Calculated properties

crystal	system	method	remark	result
reaction Mo(CH2CHCH2)Cp(CO)2* → Mo(CH2CHCH2)(CO)2* + (Cp)* on Mo(110) precovered with 1.7 (Cp) per nm²	1.75 nm² cell	r2SCAN+rVV10//rev-vdW-DF2	the same calculation in rev-vdW-DF2 missed its lab check on clean surfaces' barriers; an adsorbed state may be short-lived; a lower path may have been missed; only an estimate, as no saddle converged; DFT didn't follow the whole path	barrier height from the adsorbed reactant to the transition state 2.80 eV
reaction RhCp(CO)2* → Rh(CO)2* + (Cp)* on Rh(111) precovered with 10.2 O per nm²	1.57 nm² cell	r2SCAN+rVV10//rev-vdW-DF2	the same calculation in rev-vdW-DF2 missed its lab check on clean surfaces' barriers; the barrier may be far too high, as the path may not begin at the reactant's lowest pose; DFT didn't follow the whole path; the slab's lower magnetic state isn't used	barrier height from the adsorbed reactant to the transition state 2.44 eV; transition-state level on the energy profile, with the gas-phase reactant as zero -0.55 eV
the reaction CCHCHCCHC* → CCHCHC* + CHC* on Ru(0001) precovered with 9.8 O per nm²	1.02 nm² cell	optB88-vdW//rev-vdW-DF2	the same calculation in rev-vdW-DF2 missed its lab check on clean surfaces' barriers; the layer rearranges into a higher form than its reference, and a lower one may exist; the barrier may be too low, as DFT didn't follow the whole path	barrier height from the adsorbed reactant to the transition state 1.59 eV; transition-state energy relative to the separately adsorbed products 1.08 eV; ΔETS relative to the clean surface (gas-phase reference for both) 2.70 eV
the reaction CCHCH(C)O* → CCHCHO* + C* on Ir(111)	-	r2SCAN+rVV10//rev-vdW-DF2	the same calculation in rev-vdW-DF2 missed its lab check	barrier height from the adsorbed reactant to the transition state 0.57 eV